Simulation summary

Q: What does rev-vdW-DF2//r²SCAN+rVV10 give for the reaction [C11H26NSi]* + HfCp(NMe2)3 → NMe2* + [C11H26NSi]Hf(C5H5)(NMe2)2* (HfCp(NMe2)3 = (cyclopentadienyl)tris(dimethylamido)hafnium) at a full inhibitor layer of (dimethylamino)dimethyl(octyl)silane (bound by SiMe2(nOct)(NMe2) → SiC11H26N* + CH3*; 1.3 per nm²) on pristine W(110) (1.48 nm² cell) (remark: not checked against measurements; from a constrained structure, not a true saddle)?
A: The apparent barrier (transition state vs. separated reactants) is 3.83 eV and the ΔE‡ (from the adsorbed state) is 4.66 eV.

Task: estimate the r²SCAN+rVV10 result for the reaction MoO2Cl2 → MoO2Cl* + Cl* at a full inhibitor layer of butanethiol (bound by BuSH + F* → C4H9S* + HF; 4.2 per nm²) on amorphous HfO₂ surface with 6.7 F atoms per nm² (1.19 nm² cell) (remark: not checked against measurements; from a constrained structure, not a true saddle; one patch of a glass that a learned potential made; the slab has a lower form).
Answer: apparent barrier (transition state vs. separated reactants) 0.29 eV, ΔE‡ (from the adsorbed state) 1.28 eV and inhibitor-induced shift in transition-state energy (inhibited minus uninhibited surface, each at its best site) 1.23 eV

Task: estimate the optB88-vdW//r²SCAN+rVV10 result for the reaction Mn(iPr-amd)2 → Mn(iPr-amd)* + iPr-amd* (Mn(iPr-amd)2 = bis(N,N'-diisopropylacetamidinato)manganese) on pristine Cu(111) (1.48 nm² cell) (remark: r2SCAN+rVV10 missed its lab check on barriers; from a constrained structure, not a true saddle).
Answer: apparent barrier (transition state vs. separated reactants) -1.98 eV

Q: What does optB88-vdW//r²SCAN+rVV10 give for the reaction Si-H* + HfCp(NMe2)3 → Si-NMe2* + HfH(C5H5)(NMe2)2 (HfCp(NMe2)3 = (cyclopentadienyl)tris(dimethylamido)hafnium) on (101)-oriented α-cristobalite SiO₂ with surface Si–H species at an areal density of 4.9 nm⁻² (1.63 nm² cell) (remark: r2SCAN+rVV10 missed its lab check on barriers)?
A: The ΔE‡ (from the adsorbed state) is 0.86 eV and the apparent barrier (transition state vs. separated reactants) is 0.02 eV.

Task: estimate the transition-state theory on rev-vdW-DF2//r²SCAN+rVV10 result for the reaction [C4H11O3Si]H* + HfCp(NMe2)3 → [C4H11O3Si]Hf(C5H5)(NMe2)2* + HNMe2 (HfCp(NMe2)3 = (cyclopentadienyl)tris(dimethylamido)hafnium) at a full inhibitor layer of butyltrihydroxysilane (bound by Si(nBu)(OH)3 → SiC4H11O3* + ½ H2; 5.1 per nm²) on pristine Ru(0001) (1.57 nm² cell, gas at 10 Pa) (remark: not checked against measurements; from a constrained structure, not a true saddle; with estimated vibrations).
Answer: Arrhenius parameter Ea for the rate constant from the adsorbed state at 250 °C 4.13 eV, log10(k/s⁻¹) from the adsorbed state at 250 °C -31.5 and log10 of the reaction probability at 250 °C -45.5

Task: estimate the transition-state theory on optB88-vdW//r²SCAN+rVV10 result for tricarbonyl(trimethylenemethane)ruthenium adsorbed on a full inhibitor layer of methanesulfonic acid (bound by MeSO3H → CH3SO3* + ½ H2; 5.6 per nm²) on clean TiN(100) (1.78 nm² cell, gas at 10 Pa) (remark: not checked against measurements; its electronic state is in doubt; with estimated vibrations).
Answer: log10(equilibrium coverage) of the molecularly adsorbed species at 250 °C, as a fraction of sites and with reactions neglected -9.5

Task: estimate the transition-state theory on rev-vdW-DF2//r²SCAN+rVV10 result for the reaction Si(OH)(OtBu)3 → Si(OH)(OtBu)2* + OtBu* (Si(OH)(OtBu)3 = tris(tert-butoxy)(hydroxy)silane) at a full inhibitor layer of (dimethylamino)trimethylsilane (bound by SiMe3(NMe2) → SiC5H14N* + ½ H2; 2.0 per nm²) on pristine Mo(110) (1.54 nm² cell, gas at 10 Pa) (remark: not checked against measurements; a higher saddle may lie on the way; a product has no bond to the surface, and might desorb; from a constrained structure, not a true saddle; other bonds change too; the inhibitors move aside, over an unknown barrier; the product can fall back, so it assumes a further step that takes 1 s; with estimated vibrations).
Answer: base-10 logarithm of the per-site net rate in s⁻¹ at 150 °C, assuming no competing reactions -41.0, base-10 logarithm of the per-site net rate in s⁻¹ at 250 °C, assuming no competing reactions -36.3 and base-10 logarithm of the per-site net rate in s⁻¹ at 350 °C, assuming no competing reactions -33.1

Q: What does RPBE//r²SCAN+rVV10 give for H2O adsorbed on a full inhibitor layer of butylphosphonic acid (bound by BuPO3H2 → PC4H10O3* + ½ H2; 5.4 per nm²) on pristine Co(0001) (1.47 nm² cell) (remark: r2SCAN+rVV10 missed its lab check on layers' densities and losses)?
A: The molecular adsorption energy (negative if bound) is 1.09 eV.

Q: What does transition-state theory on optB88-vdW//r²SCAN+rVV10 give for the reaction MoH(MeCp)(CO)(NO)* + H2 → MoH2(CO)(NO)* + MeCpH on Si(100)-(2×1), with one H on each dimer atom, carrying the product of Mo(MeCp)(CO)2(NO) → Mo(MeCp)(CO)(NO)* + CO (1.18 nm² cell, gas at 10 Pa) (remark: not checked against measurements; a lower path may exist; other bonds change too; the product can fall back, so it assumes a further step that takes 1 s)?
A: The base-10 logarithm of the per-site net rate in s⁻¹ at 150 °C, assuming no competing reactions is -26.9, the base-10 logarithm of the per-site net rate in s⁻¹ at 250 °C, assuming no competing reactions is -22.5, the base-10 logarithm of the per-site net rate in s⁻¹ at 350 °C, assuming no competing reactions is -17.8 and the base-10 logarithm of the per-site net rate in s⁻¹ at 450 °C, assuming no competing reactions is -14.3.

Task: estimate the transition-state theory on HSE06-D3(BJ)//r²SCAN+rVV10 result for the reaction [C6H6N]* + MoO2Cl2 → Cl* + [C6H6N]MoO2Cl at a full inhibitor layer of aniline (bound by aniline + OH* → C6H6N* + H2O; 4.9 per nm²), less one molecule per cell, on ZnO(0001) (wurtzite, hydroxylated, bridging OH 5.6/nm²) (1.44 nm² cell, gas at 10 Pa) (remark: not checked against measurements; an unconfirmed saddle; the polar slab has an unscreened field; with estimated vibrations).
Answer: base-10 logarithm of the per-site net rate in s⁻¹ at 250 °C, assuming no competing reactions 4.0, base-10 logarithm of the per-site net rate in s⁻¹ at 400 °C, assuming no competing reactions 3.2 and base-10 logarithm of the per-site net rate in s⁻¹ at 550 °C, assuming no competing reactions 2.4